Compound & Case & Method & Remark & Infrared intensity (per cell, field normal to the surface) [km/mol] \\
\hline
SiO$_2$(101) (α-cristobalite, 4.9 single silanols/nm²) & band of the O-C stretch of CH3 bonded to O (one mode per cell) at the reacting site after the step O-H* + SiMe3(OMe) → O-SiMe2(OMe)* + CH4, 1.6 nm² cell & rev-vdW-DF2 & not checked against measurements; the product may have lower forms & 56 \\